Computed values

| compound | space group | system | method | remark | anisotropic part (A∥ − A<sub>iso</sub>)/2 of the ⁶³Cu hyperfine interaction [MHz] |
|---|---|---|---|---|---|
| alpha-quartz SiO2 | P3221 | Zr on Si's site next to interstitial Cu, charge 0, spin 1/2, about C1 symmetry, nucleus: Cu with 3 O at 2.13 to 2.44 Å and 1 Zr at 2.61 Å, part of the defect and with the most spin | r²SCAN on HSE06 geometries | transition-metal guests' couplings missed their lab check; this charge is never the stable one; the orbital term is left out, and may be large | 25.7 |